DFT results

Within r2SCAN+rVV10//rev-vdW-DF2, the reaction Mo(cyclo[CCHCHCHCHCH])* → Mo* + cyclo[CCHCHCHCHCH]* on Mo/Si-terminated tetragonal MoSi2(110) (remark: this method puts whole depositions too far uphill) is found to have a ΔE_rxn (species adsorbed separately) of 1.48 eV.

Within HSE06-D3(BJ)//r2SCAN+rVV10 with a ωB97M-V cluster correction, the reaction F* + H* → HF(g) (recombinative desorption) at facing atoms of two dimer rows (Si-F and Si-H) on otherwise passivated Si(001)-(2×1):H surface (A_cell = 2.36 nm²) (remark: not checked against measurements) is found to have a ΔE_rxn to the adsorbed products, prior to product desorption of 3.51 eV.

the reaction CH3CH2I* → CH3CHI* + H* on Ru(0001) precovered with 2.9 tmm per nm² (1.02 nm² cell, tmm: trimethylenemethane) was studied in rev-vdW-DF2 (remark: not checked against measurements), where its ΔE_rxn (species adsorbed separately) equals 0.33 eV.

Within rev-vdW-DF2, the surface step CHCHCCHCH* + O* → CHCHCCHC* + OH* on the (100) face of iridium (remark: not checked against measurements) is found to have a ΔE_rxn (species adsorbed separately) of 0.41 eV.

The etch step (*O)2SiF2 + HF(g) + NH3(g) → (*O)SiF3 + *OH + NH3(g) (HF breaking the Si-O back bond, with NH3 as the proton's relay; once the site has reacted with 1 HF) on α-cristobalite SiO2(101) with 4.9 Q3 silanols per nm² (1.63 nm² slab cell) was studied in r2SCAN+rVV10 (remark: not checked against measurements), where its ΔE (separated reactants → separated products) equals -0.43 eV, its reaction energy from the separated reactants to the separated products, at the best site found equals -0.50 eV, its final-state energy before desorption, relative to the separated reactants equals -1.20 eV and its E_des of the gaseous product equals 0.77 eV.

Within RPBE//rev-vdW-DF2, O2(ads) → 2 O(ads) on the Rh(211) surface with a preadsorbed MeCp coverage of 1.7 nm⁻² (slab cell with a surface area of 1.78 nm²) (remark: not checked against measurements; the layer rearranges into a lower form than its reference; it may split as it lands; the layer has a lower arrangement that the search missed) is found to have a ΔE_rxn (species adsorbed separately) of -2.14 eV.

the NiSi(010) surface step SiCl2I2(ad) → SiCl2I(ad) + I(ad) (Ni/Si-terminated, cell edges b < a < c) was studied in optB88-vdW//rev-vdW-DF2 (remark: not checked against measurements), where its ΔE_rxn (species adsorbed separately) equals -1.45 eV.

Within r2SCAN+rVV10//rev-vdW-DF2, the surface dissociation step AlCl4* + * → AlCl3* + Cl* on Al/Ru-terminated RuAl(110) (remark: this method puts whole depositions too far uphill; the slab's lower magnetic state isn't used) is found to have a ΔE_rxn (species adsorbed separately) of -0.67 eV.

Within RPBE//rev-vdW-DF2, CH2NCCH* dissociating to CHCN* + CH2* on Al/Cu-terminated η2 CuAl(001) in the b < c < a axis convention (remark: not checked against measurements) is found to have a ΔE_rxn (species adsorbed separately) of -0.51 eV.

Ni(CH2CHCH2)* → Ni(CH2CHCH)* + H* on the Al-terminated NiAl(100) surface was studied in r2SCAN+rVV10//rev-vdW-DF2 (remark: this method puts whole depositions too far uphill), where its ΔE_rxn (species adsorbed separately) equals -0.02 eV.

Within optB88-vdW//rev-vdW-DF2, Co(tmeda)Cl2* + Zn* -> Co(tmeda)Cl* + ZnCl* on the (0001) surface of cobalt (tmeda: tetramethylethylenediamine) (remark: this method puts whole depositions too far uphill; a bond is so stretched that an adsorbate may be little more than its pieces; a pose with a barely broken bond is lower) is found to have a ΔE_rxn (species adsorbed separately) of 0.23 eV.

the reaction Al(C2H5)2(Cp)* → Al(C2H5)(Cp)* + C2H5* on Al/Cu-terminated θ-CuAl2(101) was studied in RPBE//rev-vdW-DF2 (remark: this method puts whole depositions too far uphill), where its ΔE_rxn (species adsorbed separately) equals -0.22 eV.

the reaction HfHCpCl2* → HfHCl2* + (Cp)* on Hf/N-terminated HfN(100) was studied in r2SCAN+rVV10//rev-vdW-DF2 (remark: this method puts whole depositions too far uphill), where its ΔE_rxn (species adsorbed separately) equals 0.71 eV.

Within optB88-vdW//rev-vdW-DF2, the reaction Pt(CH3)3(Cp)* → Pt(CH3)3* + (Cp)* on Pt(111) (remark: this method puts whole depositions too far uphill) is found to have a ΔE_rxn (species adsorbed separately) of -2.38 eV.